Cr4AuS8 (F-43m, No. 216)
functional: DFT (r2SCAN)
volume-normalised absorption cross-section of a small spherical particle in water over 400–700 nm: 10 μm²/μm³
volume-normalised absorption cross-section of a small spherical particle in water over 700–1350 nm: 13 μm²/μm³

K2B12H12 (Fm-3, No. 202)
functional: DFT (r2SCAN)
potassium electric field gradient (Vzz): 0.00 ×10²¹ V/m²
boron electric field gradient (Vzz): -0.74 ×10²¹ V/m²
asymmetry parameter η of the B EFG tensor: 0.09
magnitude of the B quadrupole coupling constant: 0.726 MHz
highest NQR transition frequency for B: 0.363 MHz
hydrogen electric field gradient (Vzz): 1.96 ×10²¹ V/m²